{"formula": "V_O near the a-ZrO2/a-Al2O3 interface", "case": "0.1 Å into the amorphous Al2O3 from interface 1, at a site bonded to 1 Al + 2 Zr", "xc": "hybrid DFT (HSE06)", "remark": "one site in one model; a metastable level; the glass itself may hold the carrier; a nearby site is lower; a lower state of another sort isn't counted; this method missed its lab check", "vertical transition level relative to the a-ZrO2 valence band maximum, q = 0 → -1 [eV]": 5.12, "E_rel (q: 0 → -1, after the vertical transition) [eV]": 0.73, "vertical transition level relative to the a-ZrO2 valence band maximum, q = -1 → 0 [eV]": 3.40, "E_rel (q: -1 → 0, after the vertical transition) [eV]": 0.98, "mass-weighted displacement ΔQ between charge states 0 and -1 [amu^½ Å]": 3.1}